Al(CH3)3 on (CH3)3CN-precovered Mo(110) (2.9 (CH3)3CN/nm²), 1.75 nm² cell / RPBE//rev-vdW-DF2 (remark: the same calculation in rev-vdW-DF2 missed its lab check on clean surfaces; an adsorbed state may be short-lived) / adsorption energy (negative if bound): 1.73 eV
CH4 on CH3-precovered Ru(10-15) (7.4 CH3/nm²), 1.35 nm² cell / optB88-vdW//rev-vdW-DF2 (remark: the same calculation in rev-vdW-DF2 missed its lab check on clean surfaces) / adsorption energy (negative if bound): -0.24 eV / change in adsorption energy from the clean surface (positive if weaker): 0.07 eV